Simulation summary

rev-vdW-DF2 gives beta-SnSe [Cmcm] a lattice constant a of 4.261 Å, a lattice constant b of 11.78 Å, a lattice constant c of 4.279 Å, a density of 6.116 g/cm³, a mean distance to the nearest neighbour of 2.742 Å and a shortest distance from Sn to its first shell of neighbours of 2.742 Å. In the lab, SnSe (orthorhombic, Pnma) shows a density of 6.18 g/cm³.

r2SCAN meta-GGA gives CrSi2 [P6422] (-2.4% uniaxial strain along [0001]) a lattice constant a of 4.390 Å, a lattice constant c of 6.165 Å, a density of 5.236 g/cm³, a mean distance to the nearest neighbour of 2.414 Å, a shortest distance from Si to its first shell of neighbours of 2.413 Å and a longest distance from Si to its first shell of neighbours of 2.537 Å. In the lab, unstrained CrSi2 (hexagonal C40, P6222) shows a = 4.428, c = 6.369 Å. In the lab, unstrained CrSi2 (hexagonal, P6222) shows a density of 5 g/cm³ (theoretical density).

DFT (PBE) predicts that monoclinic W<sub>7</sub>Mo [C2/m] (-1.6% uniaxial deformation along [010]) has a lattice constant a of 5.535 Å, a lattice constant b of 8.846 Å, a lattice constant c of 5.538 Å, a density of 17.98 g/cm³, a mean distance to the nearest neighbour of 2.727 Å and a shortest distance from W to its first shell of neighbours of 2.726 Å.

r2SCAN meta-GGA gives orthorhombic In<sub>2</sub>Ga<sub>2</sub>SeTe<sub>3</sub> [Fmm2] (biaxial ε<sub>∥</sub> = +3%, (100) plane) a lattice constant a of 6.995 Å, a lattice constant b of 12.11 Å, a lattice constant c of 11.98 Å, a density of 5.439 g/cm³, a mean distance to the nearest neighbour of 2.845 Å and a shortest distance from In to its first shell of neighbours of 2.602 Å.